| crystal | method | remark | result |
|---|---|---|---|
| Si18.4Y10.3Mg9.6O61.8 glass | r2SCAN | a learned potential made the glass | E_form -3.174 eV per atom |
| GeTeS glass (atomic ratio Ge:Te:S = 20:45:35) | r2SCAN+rVV10 | a learned potential made the glass; the alloy has partly unmixed; its conductivities tend to be high | 300 K min. thermal conductivity (Cahill-Pohl) 0.27 W m⁻¹ K⁻¹; glass-limit thermal conductivity from Cahill's formula for T ≫ ΘD 0.28 W m⁻¹ K⁻¹; longitudinal sound velocity 2.35 km s⁻¹; shear wave velocity 1.32 km s⁻¹ |
| Si28P4.6O67.4 glass | r2SCAN+rVV10 | a learned potential made the glass; the cells have voids | 300 K min. thermal conductivity (Cahill-Pohl) 0.98 W m⁻¹ K⁻¹; glass-limit thermal conductivity from Cahill's formula for T ≫ ΘD 1.1 W m⁻¹ K⁻¹; longitudinal sound velocity 5.54 km s⁻¹; shear wave velocity 3.36 km s⁻¹ |
| amorphous C73Si16N11 at 3.245 g/cm³ | r2SCAN+rVV10 | a learned potential made the glass | tensile modulus 498.348 GPa; mean coordination number ⟨r⟩ 3.722; average nearest-neighbor bond length 1.629 angstrom; E_form 0.347 eV per atom; p 14.645 GPa |